Calculations on Rb3Hg2Cl5F2 in I4/mmm with r2SCAN+rVV10 yield an average Bader volume of Rb of 29.3 Å^3, an average Bader volume of Hg of 18.7 Å^3, an average Bader volume of Cl of 30.4 Å^3 and an average Bader volume of F of 20.9 Å^3.